Computed values

We ran r²SCAN on MgSn₄ (space group P2₁/c) and found that its 400–700 nm absorption cross section per volume of a sphere in water in the small-particle limit is 12 μm²/μm³ and its 700–1350 nm absorption cross section per volume of a sphere in water in the small-particle limit is 3.0 μm²/μm³.
When Y₄SiAsSe₂ (space group P2/m) is calculated with r²SCAN, the 400–700 nm absorption cross section per volume of a sphere in water in the small-particle limit is 14 μm²/μm³ and the 700–1350 nm absorption cross section per volume of a sphere in water in the small-particle limit is 11 μm²/μm³.
We ran r²SCAN on MgAg₂Au₉ (space group P4/mmm) and found that its 400–700 nm absorption cross section per volume of a sphere in water in the small-particle limit is 31 μm²/μm³ and its 700–1350 nm absorption cross section per volume of a sphere in water in the small-particle limit is 1.1 μm²/μm³.
When Ca₃Pt₈Ag (space group R3m) is calculated with r²SCAN, the 400–700 nm absorption cross section per volume of a sphere in water in the small-particle limit is 19 μm²/μm³ and the 700–1350 nm absorption cross section per volume of a sphere in water in the small-particle limit is 4.6 μm²/μm³.
We ran r²SCAN on DyCuGe (space group P6₃mc) and found that its 400–700 nm absorption cross section per volume of a sphere in water in the small-particle limit is 18 μm²/μm³ and its 700–1350 nm absorption cross section per volume of a sphere in water in the small-particle limit is 2.3 μm²/μm³.
We ran r²SCAN on Mg3Au4Ga4 (space group Immm) and found that its 400–700 nm absorption cross section per volume of a sphere in water in the small-particle limit is 13 μm²/μm³ and its 700–1350 nm absorption cross section per volume of a sphere in water in the small-particle limit is 3.4 μm²/μm³.
We ran r²SCAN on YSc2Ru3 (space group P4/mmm) and found that its 400–700 nm absorption cross section per volume of a sphere in water in the small-particle limit is 17 μm²/μm³ and its 700–1350 nm absorption cross section per volume of a sphere in water in the small-particle limit is 9.1 μm²/μm³.
We ran r²SCAN on Sc₇Au₃N₂ (space group Cmmm) and found that its 400–700 nm absorption cross section per volume of a sphere in water in the small-particle limit is 19 μm²/μm³ and its 700–1350 nm absorption cross section per volume of a sphere in water in the small-particle limit is 7.1 μm²/μm³.
When Sr2Ag5Ga3 (space group P-4m2) is calculated with r²SCAN, the 400–700 nm absorption cross section per volume of a sphere in water in the small-particle limit is 23 μm²/μm³ and the 700–1350 nm absorption cross section per volume of a sphere in water in the small-particle limit is 5.1 μm²/μm³.
When Zr₄Rh (space group I4/m) is calculated with r²SCAN, the 400–700 nm absorption cross section per volume of a sphere in water in the small-particle limit is 15 μm²/μm³ and the 700–1350 nm absorption cross section per volume of a sphere in water in the small-particle limit is 4.2 μm²/μm³.
When Zr₅Cu₄Zn (space group P4/mmm) is calculated with r²SCAN, the 400–700 nm absorption cross section per volume of a sphere in water in the small-particle limit is 19 μm²/μm³ and the 700–1350 nm absorption cross section per volume of a sphere in water in the small-particle limit is 6.0 μm²/μm³.
When Li₄Au₅ (space group I4/mmm) is calculated with r²SCAN, the 400–700 nm absorption cross section per volume of a sphere in water in the small-particle limit is 27 μm²/μm³ and the 700–1350 nm absorption cross section per volume of a sphere in water in the small-particle limit is 4.0 μm²/μm³.